Computed values

(101) surface of α-cristobalite SiO2 with 4.9 Q³ silanols/nm², band of the bend of OH bonded to Si (mixed with the Si-O stretch of OH bonded to Si; one mode per cell) at the reacting site before the step O-Hf(OMe)3* + H2S → O-Hf(OMe)2(SH)* + MeOH (earlier: Hf(OMe)4 monomer binds at O-H and loses OMe as MeOH), A_cell = 1.6 nm² by r²SCAN+rVV10 → relative contribution of the named vibration to the band 49 %